Computed values

interfacial N dangling bond backed by two Ga and one Al, with F added, in SiO2 on the polar faces of Al0.25Ga0.75N, 1.1 Å into the Al0.25Ga0.75N from interface 2, the N face, (000-1), of Al0.25Ga0.75N against SiO2 by r2SCAN (remark: one site in one model; the site was built around H, so may be tight; a lower structure may be missing; not checked against measurements) => F binding energy (positive if bound) relative to interstitial F 4.8 Å into Al0.25Ga0.75N, Fermi level at the Al0.25Ga0.75N VBM 2.39 eV